Calculated properties

methyl-terminated amorphous SiO2 with residual OH (2.8 Si-CH3 and 1.4 OH per nm²), a model of SiOCH, reaction [C2H3O2]* + MoO2Cl2 → Cl* + [C2H3O2]MoO2Cl at a full inhibitor layer of acetic acid (bound by AcOH + OH* → C2H3O2* + H2O; 0.7 per nm²), 1.45 nm² cell; rev-vdW-DF2//r²SCAN+rVV10 (remark: not checked against measurements; one patch of a glass that a learned potential made; the slab may have a lower form); reaction energy from the separated reactants to the adsorbed products -0.32 eV; ΔEr for non-interacting reactants going to non-interacting products 0.23 eV
the reaction CH3CH2OH* → CH3CH2O* + H* on Rh(111); rev-vdW-DF2 (remark: not checked against measurements); ΔE_rxn (species adsorbed separately) -0.24 eV
reaction Al(C2H5)(dmap)* → Al(dmap)* + C2H5* on Al/Ni-terminated NiAl(110), dmap: 1-dimethylamino-2-propoxide; optB88-vdW//rev-vdW-DF2 (remark: this method puts whole depositions too far uphill); ΔE_rxn (species adsorbed separately) 0.90 eV
decomposition of adsorbed Ir(CH2CCH2)(CO)3 to adsorbed Ir(CO)3 and adsorbed CH2CCH2 on the Ir(111) surface; r²SCAN+rVV10//rev-vdW-DF2 (remark: this method puts whole depositions too far uphill); ΔE_rxn (species adsorbed separately) -0.23 eV
dissociation of adsorbed CH2NH into adsorbed CHNH and H on W(110); RPBE//rev-vdW-DF2 (remark: not checked against measurements); ΔE_rxn (species adsorbed separately) -0.65 eV
dissociation of adsorbed CH3CH2CHCH2 into adsorbed CH3CHCHCH2 and H on Ru(0001); optB88-vdW//rev-vdW-DF2 (remark: not checked against measurements); ΔE_rxn (species adsorbed separately) -0.36 eV
clean Mo(110) surface, reaction C2H5S* → C2H5* + S* at a full inhibitor layer of ethanethiol (bound by EtSH → C2H5S* + ½ H2; 5.9 per nm²), 1.54 nm² cell; optB88-vdW//r²SCAN+rVV10 (remark: r2SCAN+rVV10 missed its lab check on layers' densities and losses; the products may lie far above their lowest places); reaction energy with products adsorbed 0.20 eV
the reaction CHCHCH* → C2H2* + CH* on Ni/Si-terminated NiSi(111); optB88-vdW//rev-vdW-DF2 (remark: not checked against measurements); ΔE_rxn (species adsorbed separately) 0.27 eV
amorphous HfO2 with 6.7 OH per nm², reaction O-H* + HfCp(OMe)3 → O-Hf(OMe)3* + CpH (HfCp(OMe)3 = (cyclopentadienyl)trimethoxohafnium), 1.19 nm² cell; optB88-vdW//r²SCAN+rVV10 (remark: not checked against measurements; one patch of a glass that a learned potential made); reaction energy from the separated reactants to the adsorbed products -2.14 eV; ΔEr for non-interacting reactants going to non-interacting products -1.67 eV; annealed-surface reaction energy, separated reactants to separated products -1.79 eV; gaseous product desorption energy 0.47 eV
dissociation of adsorbed CH3CH2CH2CH into adsorbed CH3CH2CH2C and adsorbed H on the Si-terminated (021) surface of C49-TiSi2 (indexed with a < c < b); RPBE//rev-vdW-DF2 (remark: not checked against measurements); ΔE_rxn (species adsorbed separately) -0.23 eV
Br atom transfer from adsorbed AlBrI3 to the Al-terminated Al3Ta(110) surface, leaving AlI3*; rev-vdW-DF2 (remark: this method puts whole depositions too far uphill; a bond is so stretched that an adsorbate may be little more than its pieces); ΔE_rxn (species adsorbed separately) -0.62 eV
amorphous Si3N4 surface with 4.3 NH2 nm⁻² and 4.3 NH nm⁻², reaction EtSH → SEt* + H* (by S-H scission, opening one of the surface's Si-N bonds; EtSH = ethanethiol), 1.16 nm² cell; rev-vdW-DF2//r²SCAN+rVV10 (remark: not checked against measurements; its edge-sharing tetrahedra may be unusually reactive; one patch of a glass that a learned potential made; the slab has a lower form); reaction energy from the separated reactants to the adsorbed products -0.50 eV